Simulation summary

At the PBE level, the LiBeAs(100) surface [P4/nmm] (slab thickness = 5.6 Å) shows a γ$_{surf}$ of 0.66 J/m².
According to LDA, the C54 TiSi$_{2}$(001) surface [Fddd] (slab thickness = 6.4 Å) (remark: doubtful: it includes the strain energy of another functional's geometry) has a γ$_{surf}$ of 2.28 J/m².